Simulation summary

| Compound | Space group | System | Theory | Remark | ⁹¹Zr anisotropic hyperfine coupling constant b (A∥ = a + 2b) [MHz] |
|---|---|---|---|---|---|
| ordered Hf0.5Zr0.5O2 | #7 | (Sc(Hf)–Si(Hf)) defect complex, polar orthorhombic phase, Hf and Zr in alternate (001) planes, charge 0, spin 1/2, about C1 symmetry, nucleus: Zr with 7 O at 2.04 to 2.34 Å, 3.53 Å from the atom with the most spin | HSE06 | a lower, rearranged state exists; the isotropic part lacks core polarization | -0.18 |
| monoclinic ZrO2 | P21/c | Al on Zr's site next to C on O's site, charge 0, spin 1/2, on the O site with 3 Zr at a mean 2.09 Å, about C1 symmetry, nucleus: Zr with 7 O at 2.06 to 2.29 Å and 1 C at 2.78 Å, 2.78 Å from the atom with the most spin | DD-PBE0 on HSE06 geometries | this charge is never the stable one; the isotropic part lacks core polarization | -2.61 |